DFT results

Within DFT-r2SCAN, an N dangling bond (backed by two Si and one Al) with Se in place of the N near the interface of Si3N4 on the polar faces of Al0.25Ga0.75N (1.1 Å into the amorphous Si3N4 from interface 1, the metal face, (0001), of Al0.25Ga0.75N against Si3N4) (remark: one site in one model; shallow levels aren't counted; a stable charge may be missing) is found to have a stable charge with the Fermi level at the VBM of Al0.25Ga0.75N of 1 e and a stable charge with the Fermi level at the CBM of Al0.25Ga0.75N of 0.00 e.